DFT results

PET-MAD-S 1.6 (machine-learned potential) predicts that antiperovskite Ca3SnO [Pm-3m] has a lowest optical-branch frequency at the BZ center (negative for an imaginary mode) of 122.7 cm^-1.
PBE predicts that orthorhombic SZO [Imma, orthorhombic] (-1.6% biaxial strain in the (001) plane) has a strain energy of 6.546 meV/atom and a direction-averaged in-plane stress σ_ip (positive for tension) of -4.585 GPa.
PET-OMAD-S (machine-learned potential) gives orthorhombic InAl₂SbAs₂ [Imm2, orthorhombic] a Debye temperature from elastic constants of 267.2 K.
revPBE+D3 predicts that monoclinic ordered GaAs₀.₅P₀.₅ [Cm, monoclinic] (+2% uniaxial strain along [001]) has a m_h* (harmonic average over directions) of 0.186 m_0.